Calculated properties

When ZrW2TiSi4 (space group Pm) is calculated with SevenNet-l3i5 (machine-learned potential), the energy of formation is -0.47 eV/atom.
We ran HSE06@PBE on LaRbS2 (space group R-3m) and found that its theoretical smallest direct gap is 3.846 eV.
When an isolated sheet of MoReS4 (ε_biax = +0.8% in plane) is calculated with r²SCAN (remark: doubtful: the average over energy may be far from the value at the Fermi level itself, and can even change the other way), the density of states within about 0.2 eV of the Fermi level is 0.550 states/eV per atom.
We ran DFT-LDA on Mo3S8Sn (space group P-6m2) and found that its energy of formation is -0.87 eV/atom.
When TiSiC2 (space group Cm) (at 3 GPa) is calculated with r²SCAN (remark: doubtful), the mean electron mass is 4.93 m_e.
When Al3As3InP (space group Cm) is calculated with GFN1-xTB (tight binding), the volume is 22.5 Å³/atom.
We ran rev-vdW-DF2 on C2WZr (space group P-6m2) and found that its volume is 11.8 Å³/atom.
We ran DFT-LDA on CdS2Sn (space group P4mm) (P = 1 GPa) and found that its volume is 21.4 Å³/atom.
We ran GGA-PBE on Al5Cu2IrNi2 (space group Cm) ((001) in-plane biaxial strain of +2%, no out-of-plane cell relaxation) and found that its mean distance to the nearest neighbour is 2.483 Å, its shortest distance from Al to its first shell of neighbours is 2.421 Å and its longest distance from Al to its first shell of neighbours is 3.176 Å.
We ran Stillinger-Weber (force field) on Cd5STe4 (space group R3m) and found that its volume is 32.0 Å³/atom.
We ran GGA-PBEsol on As5Ga3In2 (space group R3m) and found that its volume is 24.9 Å³/atom.
We ran vdW-DF-C09 on MoNbS2Se2 (space group P3m1) and found that its density of states within about 0.2 eV of the Fermi level is 0.476 states/eV per atom.